{"formula": "interstitial In atom in the vicinity of the a-HfO2/a-In3GaZn2O8 interface", "case": "d = 0.5 Å into a-HfO2 (interface 1), coordination 5 O for charge +3 and 5 O + 1 Zn for charge +1", "xc": "TASK", "remark": "one site in one model; includes a wider rearrangement of the stack; the defect moves or rebonds away from this site; not converged with the cell's size; the same calculation in HSE06 missed its lab check", "trap energy ET − EV for the +3/+1 transition, with respect to the a-In3GaZn2O8 valence band [eV]": 1.64}
{"formula": "C on O's site near the interface of amorphous Al2O3 on amorphous In3GaZn2O8", "case": "0.3 Å into the amorphous Al2O3 from interface 1", "xc": "HSE06", "remark": "one site in one model; a metastable level; this method missed its lab check", "trap energy ET − EV for the -1/-2 transition, with respect to the a-In3GaZn2O8 valence band [eV]": 1.80}